Relaxed structures from a DFT study of W on Ru's site at the antiphase boundary on (110) in RuAl (Pm-3m)

They can include metastable forms and reference structures, such as a clean host or a free molecule. Learned potentials proposed many of the starting structures, and made any amorphous part.

A guest at one site (Al66Ru65W), relaxed in r2SCAN:
132
Lattice="0 8.4377 0 -8.9495 0 0 -1.4916 0.5593 23.3739" pbc="T T T"
Ru -5.957 1.652 0.77
Al -7.445 3.924 0.943
Al -4.471 3.924 0.942
Ru -5.957 6.079 0.904
Al -1.482 8.14 0.931
Ru -8.944 1.81 0.964
Ru -2.971 1.81 0.965
Al -1.484 3.909 0.995
Ru -8.953 6.019 0.951
Ru -2.962 6.019 0.952
Al -7.542 8.099 1.077
Al -4.375 8.098 1.071
Al -7.439 1.807 3.047
Al -4.477 1.806 3.047
Ru -5.956 3.911 3.033
Al -1.482 1.838 3.07
Ru -8.92 3.922 3.067
Ru -2.994 3.922 3.069
Al -7.444 6.033 3.057
Al -4.47 6.033 3.056
Al -1.482 6.008 3.067
Ru -8.978 8.142 3.104
Ru -5.956 8.144 3.065
Ru -2.937 8.142 3.101
Ru -8.937 1.818 5.168
Ru -5.957 1.82 5.162
Ru -2.978 1.819 5.168
Al -7.44 3.924 5.168
Al -4.477 3.925 5.169
Al -1.482 3.924 5.165
Ru -8.939 6.036 5.17
Ru -5.957 6.034 5.166
Ru -2.976 6.035 5.17
Al -7.442 8.142 5.178
Al -4.472 8.142 5.178
Al -1.484 8.144 5.217
Al -7.446 1.807 7.26
Al -4.471 1.807 7.259
Al -1.484 1.807 7.26
Ru -8.943 3.917 7.285
Ru -5.958 3.918 7.29
Ru -2.975 3.917 7.284
Al -7.446 6.025 7.259
Al -4.47 6.025 7.259
Al -1.484 6.026 7.261
Ru -8.937 8.137 7.297
Ru -5.958 8.136 7.292
Ru -2.98 8.137 7.298
Al -7.449 3.952 9.321
Al -4.464 3.951 9.321
Al -1.483 3.951 9.32
Al -7.445 8.17 9.327
Al -4.469 8.17 9.328
Al -1.481 8.17 9.327
Ru -8.939 1.829 9.475
Ru -5.956 1.829 9.477
Ru -2.973 1.828 9.476
Ru -8.939 6.046 9.475
Ru -5.957 6.046 9.478
Ru -2.974 6.047 9.476
Ru -7.455 2.361 11.572
Ru -4.473 2.362 11.574
Ru -1.488 2.361 11.573
Ru -7.456 6.577 11.572
Ru -4.473 6.579 11.574
Ru -1.489 6.58 11.573
Al -8.948 4.456 11.729
Al -5.962 4.456 11.729
Al -2.979 4.457 11.73
Al -8.943 8.675 11.722
Al -5.967 8.675 11.723
Al -2.98 8.676 11.723
Al -8.94 2.384 13.791
Al -5.966 2.384 13.79
Al -2.979 2.383 13.789
Ru -7.453 4.492 13.76
Ru -4.469 4.49 13.765
Ru -1.487 4.49 13.766
Al -8.942 6.601 13.789
Al -5.965 6.601 13.79
Al -2.978 6.602 13.788
Ru -7.453 8.71 13.758
Ru -4.475 8.711 13.752
Ru -1.482 8.711 13.752
Al -2.98 8.705 15.832
Ru -7.453 2.377 15.888
Ru -4.475 2.375 15.882
Ru -1.484 2.375 15.881
Al -8.934 4.485 15.882
Al -5.972 4.486 15.882
Al -2.98 4.486 15.886
Ru -7.454 6.591 15.884
Ru -4.473 6.592 15.879
Ru -1.485 6.592 15.879
Al -8.938 8.704 15.872
Al -5.968 8.703 15.872
Ru -4.434 8.705 17.947
Ru -1.527 8.704 17.946
Al -8.935 2.367 18.001
Al -5.974 2.368 18.003
Al -2.98 2.4 17.979
Ru -7.455 4.474 18.019
Ru -4.492 4.485 17.983
Ru -1.468 4.485 17.982
Al -8.941 6.594 17.994
Al -5.967 6.594 17.994
Al -2.981 6.57 17.983
Ru -7.453 8.706 17.984
Al -9.038 8.663 19.968
Al -5.867 8.664 19.979
Ru -4.466 2.376 20.084
Ru -1.49 2.376 20.084
Al -8.941 4.489 20.109
Al -5.967 4.487 20.108
Al -2.978 4.473 20.056
Ru -7.454 6.648 20.15
Ru -4.459 6.584 20.098
Ru -1.5 6.586 20.098
Al -2.979 8.703 20.119
Ru -7.456 2.218 20.28
Al -2.977 2.358 22.212
Al -9.117 2.573 22.212
Al -5.786 2.563 22.212
Ru -7.45 4.483 22.212
Ru -4.397 4.552 22.212
Ru -1.56 4.552 22.214
Al -8.963 6.543 22.213
Al -5.941 6.551 22.213
Al -2.976 6.709 22.211
Ru -10.29 8.727 22.21
Ru -4.598 8.726 22.213
W -7.463 8.917 22.208
